| compound | system | theory | remark | log10(k/s⁻¹) from the adsorbed state at 250 °C |
|---|---|---|---|---|
| a-Si$_{3}$N$_{4}$ slab terminated by NH$_{2}$ (4.3 nm⁻²) and NH (4.3 nm⁻²) | reaction N-H* + Si2Cl6 → N-SiCl3* + SiHCl3, 1.16 nm² slab cell, gas phase at 10 Pa | transition-state theory on rev-vdW-DF2//r²SCAN+rVV10 | this method missed its lab check on sticking probabilities; a higher saddle may lie on the way; includes a surface proton's move; its edge-sharing tetrahedra may be unusually reactive; one patch of a glass that a learned potential made; the slab has a lower form; with estimated vibrations | 6.3 |
| a-Al$_{2}$O$_{3}$ slab with 7.2 surface OH per nm² | reaction Ru(tmm)(CO)3 → Ru(tmm)(CO)2* + CO (Ru(tmm)(CO)3 = tricarbonyl(trimethylenemethane)ruthenium) at a full inhibitor layer of butylphosphonic acid (bound by BuPO3H2 + OH* → PC4H10O3* + H2O; 5.4 per nm²), 1.11 nm² slab cell, gas phase at 10 Pa | transition-state theory on rev-vdW-DF2//r²SCAN+rVV10 | not checked against measurements; a structure isn't fully relaxed; a surface atom is drawn up, over an unknown barrier; from a constrained structure, not a true saddle; one patch of a glass that a learned potential made; the reference layer relaxed to a lower form; the slab has a lower form; with estimated vibrations | -138.6 |